Computed values

Q: What does DFT (r2SCAN) give for nickel diantimonide (Pnnm, #58)?
A: The flat-surface absorptance averaged over the solar spectrum is 39 %, the plasmonic FOM (−Re ε/Im ε) at 300 nm is 0.70, the reflectance at 300 nm is 60 %, the T_vis (daylight, 10 nm thick film) is 12 % and the ΔR between polarizations at 300 nm is 5 points.